At the MS0 level, ZrCo2Al (Pm-3m) shows a density of states within about 0.4 eV of the Fermi level of 0.448 states/eV per atom, a spin polarisation near the Fermi level of 25.88 % and a largest spin moment on one atom of 1.036 μB.

At the PET-OMat-S (machine-learned potential) level, HgZn2Cd2STe4 (P1) (56% unlike-species pairs, P1 ordering) shows a bulk modulus of 40 GPa.